The point defect Ge_{Zn} in wurtzite zinc oxide (defect charge of +2) was studied in DFT-PBEsol, where its minimum principal value of the onsite force-constant tensor Φ_ii of the germanium atom equals 29.8 eV/Å², its on-site force constant of Ge along the intermediate principal axis equals 31.4 eV/Å² and its on-site IFC of Ge (stiffest axis) equals 31.4 eV/Å².